Calculated properties

interstitial C near the interface between nitrided SiO₂ and the polar faces of 4H-SiC, 5.9 Å into the 4H-SiC from interface 1, the Si face, (0001), of 4H-SiC against nitrided SiO2, bonded to 1 C + 2 Si at charge +2, bonded to 1 C + 3 Si at charge -2; HSE06 (remark: one site in one model; its rebonding leaves an atom further out short of a bond; this method missed its lab check); E_t − E_v (0/-1), 4H-SiC: 2.42 eV; 0/-1 transition level below the CBM of 4H-SiC: 0.72 eV; E_t − E_v (0/-1), a-SiO₂: 4.91 eV; thermodynamic transition level (0/-1), energy below the conduction band minimum of amorphous SiO₂: 2.56 eV; E_t − E_v (-1/-2), 4H-SiC: 2.57 eV; -1/-2 transition level below the CBM of 4H-SiC: 0.57 eV